First-principles data

Task: estimate the DFT-r2SCAN result for a neutral sulfur-site vacancy (next to 3 Mo) in WMoS4 [P-6m2] (referenced to the elemental phases, 24 atoms per supercell, biaxial ε∥ = +2.25% in (0001)) (remark: doubtful: it includes the strain energy of another functional's geometry).
Answer: E_form 3.2 eV